At the r2SCAN level, an O atom (bonded to 2 In and 1 Zn; 3.37 Å from the defect) at interstitial H (charge -1; as H on metal; nearest metals Zn at 1.7 Å, In at 1.9 Å, In at 3.4 Å, Zn at 3.5 Å and Ga at 3.5 Å) in InGaZnO4 in a low-density amorphous state at 4.75 g/cm³ (remark: such values missed their lab check; a learned potential made the glass; usually not the lowest form at this charge; includes a lasting rearrangement of the glass) shows a C_Q(¹⁷O) of 3.15 MHz and an electric field gradient asymmetry parameter of 0.57.